ZnGeCSe [I2_12_12_1, no. 24], +3% biaxial strain in the (100) plane
functional: PBEsol
longest Ge bond length in the first coordination shell: 1.973 angstrom
(100) out-of-plane strain: -3.498 %

VZrSiGe [Pmm2, no. 25], at 10 GPa
functional: PBEsol
longest Ge bond length in the first coordination shell: 3.020 angstrom
relative change in volume ΔV/V_0: -6.051 %

ordered Sn0.25Ge0.75Te [Cm, no. 8], -1% biaxial strain in the (001) plane
functional: r2SCAN
longest Ge bond length in the first coordination shell: 3.306 angstrom

Y2GeSiO7 [Cm, no. 8], +0.5% biaxial strain in the (010) plane
functional: PBE
longest Ge bond length in the first coordination shell: 1.771 angstrom
(010) out-of-plane strain: -0.545 %

MnP-type PtGe [Pnma, no. 62], +0.8% biaxial strain in the (001) plane
functional: r2SCAN
longest Ge bond length in the first coordination shell: 2.705 angstrom
(001) out-of-plane strain: -0.872 %

WMoGe2Si2 [Amm2], +2% biaxial strain in the (001) plane
functional: r2SCAN
longest Ge bond length in the first coordination shell: 2.730 angstrom
(001) out-of-plane strain: -0.705 %

Al2Ga2GeO8 [C2/m, no. 12], +1% uniaxial strain along [010]
functional: PBEsol
longest Ge bond length in the first coordination shell: 1.953 angstrom
mean lateral strain ε_lat: -0.294 %

ordered Zr0.25Ti0.75Si0.75Ge0.25 [Pm, no. 6], -1.5% biaxial strain in the (001) plane
functional: PBE
longest Ge bond length in the first coordination shell: 2.824 angstrom
(001) out-of-plane strain: 1.380 %

ordered Sn0.3Ge0.3Si0.4 [Imm2, no. 44], -1.5% biaxial strain in the (001) plane
functional: PBE
longest Ge bond length in the first coordination shell: 2.629 angstrom
(001) out-of-plane strain: 1.293 %

ordered Sn0.75Ge0.75Si1.5N4 [P1, no. 1], -1.5% biaxial strain in the (010) plane
functional: r2SCAN
longest Ge bond length in the first coordination shell: 1.921 angstrom
(010) out-of-plane strain: 1.231 %

thortveitite-type In2Ge2O7 [C2/m, no. 12], at 15 GPa
functional: PBEsol
longest Ge bond length in the first coordination shell: 1.740 angstrom
relative change in volume ΔV/V_0: -9.925 %

Cu2AgGe [Pm, no. 6], -1.5% uniaxial strain along [010]
functional: r2SCAN
longest Ge bond length in the first coordination shell: 3.161 angstrom
mean lateral strain ε_lat: 0.710 %

ordered Si2.5Ge0.5N4 [Pm, no. 6], -2.4% biaxial strain in the (100) plane
functional: PBEsol
longest Ge bond length in the first coordination shell: 1.828 angstrom
(100) out-of-plane strain: 1.824 %

GeSi2N4 [P2_1/m, no. 11], +3% biaxial strain in the (001) plane
functional: PBEsol
longest Ge bond length in the first coordination shell: 1.874 angstrom
(001) out-of-plane strain: -2.268 %

ordered Sn0.25Ge0.25Si0.5O2 [Imm2, no. 44]
functional: r2SCAN
longest Ge bond length in the first coordination shell: 1.927 angstrom

ordered NiGe0.5Si0.5 [Pmm2, no. 25], -1.5% uniaxial strain along [100]
functional: PBEsol
longest Ge bond length in the first coordination shell: 2.778 angstrom
mean lateral strain ε_lat: 0.562 %